binary-encounter-Bethe (BEB) theory on Hartree-Fock orbitals with an ωB97M-V threshold gives gaseous MoHCl4 (name: tetrachlorohydridomolybdenum) (remark: not checked against measurements; Hartree-Fock's electronic state may differ from DFT's) a σ_max (total electron-impact ionization) of 16.1 Å² and a position of the maximum in the electron ionisation cross-section of 74 eV. binary-encounter-Bethe (BEB) theory on Hartree-Fock orbitals with an ωB97M-V threshold gives gaseous Zr(NMe2)2(OH) (name: bis(dimethylamido)(hydroxo)zirconium) (remark: not checked against measurements; Hartree-Fock's electronic state may differ from DFT's) a σ_max (total electron-impact ionization) of 22.2 Å² and a position of the maximum in the electron ionisation cross-section of 76 eV. binary-encounter-Bethe (BEB) theory on Hartree-Fock orbitals with an ωB97M-V threshold predicts that gaseous Sn(OAc) (name: (acetato)tin) (remark: not checked against measurements) has a σ_max (total electron-impact ionization) of 10.8 Å² and a position of the maximum in the electron ionisation cross-section of 73 eV. binary-encounter-Bethe (BEB) theory on Hartree-Fock orbitals with an ωB97M-V threshold predicts that gaseous CF3CF=CHF (name: (Z)-1,2,3,3,3-pentafluoropropene) has a σ_max (total electron-impact ionization) of 9.09 Å². binary-encounter-Bethe (BEB) theory on Hartree-Fock orbitals with an ωB97M-V threshold predicts that gaseous PMe2(NHMe) (name: dimethyl(methylamino)phosphine) (remark: not checked against measurements) has a σ_max (total electron-impact ionization) of 14.5 Å² and a position of the maximum in the electron ionisation cross-section of 72 eV. binary-encounter-Bethe (BEB) theory on Hartree-Fock orbitals with an ωB97M-V threshold predicts that gaseous SiCl2I2 (name: dichlorodiiodosilane) (remark: not checked against measurements) has a σ_max (total electron-impact ionization) of 18.2 Å² and a position of the maximum in the electron ionisation cross-section of 62 eV. binary-encounter-Bethe (BEB) theory on Hartree-Fock orbitals with an ωB97M-V threshold gives gaseous CoBr2 (name: cobalt dibromide) (remark: not checked against measurements; Hartree-Fock's electronic state may differ from DFT's) a σ_max (total electron-impact ionization) of 10.6 Å² and a position of the maximum in the electron ionisation cross-section of 65 eV. binary-encounter-Bethe (BEB) theory on Hartree-Fock orbitals with an ωB97M-V threshold gives gaseous RuS (name: ruthenium monosulfide) (remark: not checked against measurements; Hartree-Fock's electronic state may differ from DFT's) a σ_max (total electron-impact ionization) of 10.1 Å² and a position of the maximum in the electron ionisation cross-section of 60 eV. binary-encounter-Bethe (BEB) theory on Hartree-Fock orbitals with an ωB97M-V threshold predicts that gaseous Ir(CO)(NH3) (name: ammine(carbonyl)iridium) (remark: not checked against measurements; Hartree-Fock's electronic state may differ from DFT's) has a σ_max (total electron-impact ionization) of 12.7 Å² and a position of the maximum in the electron ionisation cross-section of 76 eV. binary-encounter-Bethe (BEB) theory on Hartree-Fock orbitals with an ωB97M-V threshold predicts that gaseous TiCp(NH2) (name: amido(cyclopentadienyl)titanium) (remark: not checked against measurements; Hartree-Fock's electronic state may differ from DFT's) has a σ_max (total electron-impact ionization) of 17.5 Å² and a position of the maximum in the electron ionisation cross-section of 74 eV. binary-encounter-Bethe (BEB) theory on Hartree-Fock orbitals with an ωB97M-V threshold predicts that gaseous Ta(NEtMe)3 (name: tris(ethylmethylamido)tantalum) (remark: not checked against measurements; Hartree-Fock's electronic state may differ from DFT's) has a σ_max (total electron-impact ionization) of 37.4 Å² and a position of the maximum in the electron ionisation cross-section of 72 eV. binary-encounter-Bethe (BEB) theory on Hartree-Fock orbitals with an ωB97M-V threshold predicts that gaseous HSCH2CH2SH (name: 1,2-ethanedithiol) has a σ_max (total electron-impact ionization) of 13.0 Å². binary-encounter-Bethe (BEB) theory on Hartree-Fock orbitals with an ωB97M-V threshold gives gaseous GaMePh (name: methyl(phenyl)gallium) (remark: not checked against measurements) a σ_max (total electron-impact ionization) of 18.7 Å² and a position of the maximum in the electron ionisation cross-section of 72 eV. binary-encounter-Bethe (BEB) theory on Hartree-Fock orbitals with an ωB97M-V threshold gives gaseous VOF2 (name: difluorooxovanadium) (remark: not checked against measurements; its ionization threshold is unsure; Hartree-Fock's electronic state may differ from DFT's) a σ_max (total electron-impact ionization) of 5.86 Å² and a position of the maximum in the electron ionisation cross-section of 120 eV. binary-encounter-Bethe (BEB) theory on Hartree-Fock orbitals with an ωB97M-V threshold gives gaseous HfCl2(OH)2 (name: dichlorodihydroxohafnium) (remark: not checked against measurements; Hartree-Fock's electronic state may differ from DFT's) a σ_max (total electron-impact ionization) of 13.0 Å² and a position of the maximum in the electron ionisation cross-section of 79 eV. binary-encounter-Bethe (BEB) theory on Hartree-Fock orbitals with an ωB97M-V threshold gives gaseous SiF3(OPh) (name: trifluoro(phenoxy)silane) (remark: not checked against measurements) a σ_max (total electron-impact ionization) of 17.2 Å² and a position of the maximum in the electron ionisation cross-section of 90 eV. binary-encounter-Bethe (BEB) theory on Hartree-Fock orbitals with an ωB97M-V threshold predicts that gaseous BMe(NH3) (name: ammine(methyl)boron) (remark: not checked against measurements) has a σ_max (total electron-impact ionization) of 9.34 Å² and a position of the maximum in the electron ionisation cross-section of 63 eV. binary-encounter-Bethe (BEB) theory on Hartree-Fock orbitals with an ωB97M-V threshold predicts that gaseous HfCl3(Me-amd) (name: trichloro(N,N'-dimethylacetamidinato)hafnium) (remark: not checked against measurements; Hartree-Fock's electronic state may differ from DFT's) has a σ_max (total electron-impact ionization) of 25.8 Å² and a position of the maximum in the electron ionisation cross-section of 76 eV. binary-encounter-Bethe (BEB) theory on Hartree-Fock orbitals with an ωB97M-V threshold predicts that gaseous OsH4 (name: osmium tetrahydride) (remark: not checked against measurements; Hartree-Fock's electronic state may differ from DFT's) has a σ_max (total electron-impact ionization) of 8.19 Å² and a position of the maximum in the electron ionisation cross-section of 67 eV. binary-encounter-Bethe (BEB) theory on Hartree-Fock orbitals with an ωB97M-V threshold predicts that gaseous H3PO3 (name: phosphonic acid) (remark: not checked against measurements) has a σ_max (total electron-impact ionization) of 7.62 Å² and a position of the maximum in the electron ionisation cross-section of 94 eV. binary-encounter-Bethe (BEB) theory on Hartree-Fock orbitals with an ωB97M-V threshold gives gaseous ReF6 (name: rhenium hexafluoride) (remark: not checked against measurements; Hartree-Fock's electronic state may differ from DFT's) a σ_max (total electron-impact ionization) of 8.66 Å² and a position of the maximum in the electron ionisation cross-section of 130 eV. binary-encounter-Bethe (BEB) theory on Hartree-Fock orbitals with an ωB97M-V threshold gives gaseous Si(OMe)2(OEt) (name: ethoxodimethoxosilicon) (remark: not checked against measurements) a σ_max (total electron-impact ionization) of 17.7 Å² and a position of the maximum in the electron ionisation cross-section of 83 eV. binary-encounter-Bethe (BEB) theory on Hartree-Fock orbitals with an ωB97M-V threshold predicts that gaseous IrF(CO)2 (name: dicarbonylfluoroiridium) (remark: not checked against measurements; Hartree-Fock's electronic state may differ from DFT's) has a σ_max (total electron-impact ionization) of 10.8 Å² and a position of the maximum in the electron ionisation cross-section of 96 eV. binary-encounter-Bethe (BEB) theory on Hartree-Fock orbitals with an ωB97M-V threshold predicts that gaseous Cu(CNMe) (name: (methyl isocyanide)copper) (remark: not checked against measurements; Hartree-Fock's electronic state may differ from DFT's) has a σ_max (total electron-impact ionization) of 9.52 Å² and a position of the maximum in the electron ionisation cross-section of 78 eV. binary-encounter-Bethe (BEB) theory on Hartree-Fock orbitals with an ωB97M-V threshold predicts that gaseous CrF (name: chromium monofluoride) (remark: not checked against measurements; Hartree-Fock's electronic state may differ from DFT's) has a σ_max (total electron-impact ionization) of 4.52 Å² and a position of the maximum in the electron ionisation cross-section of 91 eV. binary-encounter-Bethe (BEB) theory on Hartree-Fock orbitals with an ωB97M-V threshold predicts that gaseous IrOCl (name: chlorooxoiridium) (remark: not checked against measurements; Hartree-Fock's electronic state may differ from DFT's) has a σ_max (total electron-impact ionization) of 8.83 Å² and a position of the maximum in the electron ionisation cross-section of 83 eV. binary-encounter-Bethe (BEB) theory on Hartree-Fock orbitals with an ωB97M-V threshold gives gaseous WO2(OH) (name: hydroxodioxotungsten) (remark: not checked against measurements; Hartree-Fock's electronic state may differ from DFT's) a σ_max (total electron-impact ionization) of 8.13 Å² and a position of the maximum in the electron ionisation cross-section of 94 eV. binary-encounter-Bethe (BEB) theory on Hartree-Fock orbitals with an ωB97M-V threshold predicts that gaseous TaCl(NH2) (name: amidochlorotantalum) (remark: not checked against measurements; Hartree-Fock's electronic state may differ from DFT's; a ground state's spin is unsure; spin-contaminated) has a σ_max (total electron-impact ionization) of 11.1 Å² and a position of the maximum in the electron ionisation cross-section of 66 eV. binary-encounter-Bethe (BEB) theory on Hartree-Fock orbitals with an ωB97M-V threshold predicts that gaseous tBu-dad (name: 1,4-di-tert-butyl-1,4-diazabutadiene) has a σ_max (total electron-impact ionization) of 28.2 Å². binary-encounter-Bethe (BEB) theory on Hartree-Fock orbitals with an ωB97M-V threshold gives gaseous TaO(OMe)3 (name: trimethoxooxotantalum) (remark: not checked against measurements; Hartree-Fock's electronic state may differ from DFT's) a σ_max (total electron-impact ionization) of 17.4 Å² and a position of the maximum in the electron ionisation cross-section of 88 eV. binary-encounter-Bethe (BEB) theory on Hartree-Fock orbitals with an ωB97M-V threshold gives gaseous HfCl4(NCMe) (name: (acetonitrile)tetrachlorohafnium) (remark: not checked against measurements; Hartree-Fock's electronic state may differ from DFT's) a σ_max (total electron-impact ionization) of 21.8 Å² and a position of the maximum in the electron ionisation cross-section of 72 eV. binary-encounter-Bethe (BEB) theory on Hartree-Fock orbitals with an ωB97M-V threshold gives gaseous PtMe(cod) (name: (1,5-cyclooctadiene)(methyl)platinum) (remark: not checked against measurements; Hartree-Fock's electronic state may differ from DFT's) a σ_max (total electron-impact ionization) of 28.4 Å² and a position of the maximum in the electron ionisation cross-section of 74 eV.